First-principles data

trigonal InAlCO (P3m1)
functional: MACE-MPA-0 (machine-learned potential)
ΔH_f: -0.6 eV/atom

trigonal Ga12Te9SeS2 (P31m)
functional: PET-MAD-S 1.6+D3(BJ) (machine-learned potential)
ΔH_f: -0.5 eV/atom

monoclinic Si5C4Ge (Cm)
functional: GGA-PBEsol
ΔH_f: 0.0 eV/atom

cubic Ga4SbP3 (P-43m)
functional: GGA-PBE
ΔH_f: -0.3 eV/atom

rhombohedral Na3SbSe3S (R3m)
functional: PET-OMat-S (machine-learned potential)
ΔH_f: -0.7 eV/atom

monoclinic As4P3I3 (Cm), two-dimensional crystal, 1 monolayer
functional: LDA
remark: doubtful: it includes the strain energy of another functional's geometry
ΔH_f: 0.2 eV/atom

trigonal K2PtC2 (P-3m1)
functional: r²SCAN
ΔH_f: -0.2 eV/atom

orthorhombic CsK3P2O6F2 (Pmn21)
functional: GGA-PBEsol
ΔH_f: -2.5 eV/atom

K2Au8Sn3Ge (Fmm2)
functional: GGA-PBE
ΔH_f: -0.2 eV/atom

tetragonal VTaC2 (P4/mmm)
functional: SevenNet-0 (machine-learned potential)
ΔH_f: -0.5 eV/atom

CoNi2Si6 (I4/mmm)
functional: GGA-PBEsol
ΔH_f: -0.5 eV/atom

monoclinic SnPtS4 (P2/m), two-dimensional crystal, 1 monolayer
functional: rev-vdW-DF2
ΔH_f: -0.4 eV/atom